Computed values

Task: estimate the r2SCAN+SOC result for a (0001)-oriented VMo4 surface in R-3m, #166 (film thickness 17.9 Å).
Answer: work function Φ 3.9 eV

Q: What does DFT-LDA give for Mg3Y3Pt2Al in P31m?
A: The DOS near EF (about ±0.4 eV) is 0.692 states/eV per atom.

Q: What does r²SCAN give for Cu substituting for Pt in RhCo6Pt in P4/mmm (1 in 4)?
A: The DOS near EF (about ±0.4 eV) is 0.788 states/eV per atom, the spin polarization around the Fermi energy is -66.70 %, the net μ_spin per cell is 52.18 Bohr magnetons and the largest single-site spin moment (m_max) is 2.092 Bohr magnetons.

Task: estimate the DFT-LDA result for a (100)-oriented Rh3Ga surface in I4/mmm, #139 (film thickness 5.7 Å).
Answer: DOS near EF (about ±0.2 eV) 1.217 states/eV per atom

Q: What does r²SCAN give for SrMg4 in I4/m, #87 (remark: without LO-TO splitting)?
A: The highest phonon wavenumber at q = 0 (without LO–TO splitting) is 294 cm⁻¹.

Q: What does HSE give for a (010)-oriented strontium zirconium selenide surface in Pnma, #62 (film thickness 7.9 Å)?
A: The E_surf is 0.5 J/m2.

Q: What does r2SCAN+D3(BJ) give for HfSn2S4Se2 in C2/m, #12?
A: The computed Eg (direct) is 1.064 eV.

Task: estimate the r²SCAN result for a neutral Ca-on-Sb antisite (3-fold site) in CaSb3 in C2/m, #12 (32-site supercell).
Answer: DOS near EF (about ±0.4 eV) 0.223 states/eV per atom